Calculated properties

- CoGe2 (space group Cmce), (001) surface, ending in 2 Ge over Ge and, on the other side, ending in Ge over 2 Co: r2SCAN surface energy γ̄ (mean of top and bottom surfaces) 1.54 J/m², mean direction-averaged surface stress (tensile positive) 0.1 N/m